Calculated properties

1. TaGaOBr2Cl2 (P1): rev-vdW-DF2 mean distance from Br to its nearest neighbour 2.553 Å
2. PtPd<sub>3</sub>Cu<sub>3</sub> (R-3): EAM (force field) shear modulus (Hill average) 48.14 GPa, Young's modulus (Hill average) 130.5 GPa, elastic constant C11 237.7 GPa, elastic constant C12 119.6 GPa, elastic constant C13 98.78 GPa, elastic constant C33 248.4 GPa
3. ScPt<sub>3</sub>Al<sub>2</sub>(10-10) slab (P6<sub>3</sub>/mmc), film 3.7 angstroms in thickness: HSE12s density of states within about 0.2 eV of the Fermi level 0.488 states/eV per atom
4. LiBaBi (P63/mmc), (11-20) surface, 12.4 Å film: hybrid DFT (HSE06) theoretical band gap 0.76 eV